## SbInSe2Te (space group Cm)
rVV10 results
remark: without LO-TO splitting
top optical phonon: 181 cm-1

## Sr2Ca4Te3Se3 (space group C2/m)
evGW0@r2SCAN results
computed band gap: 3.3 eV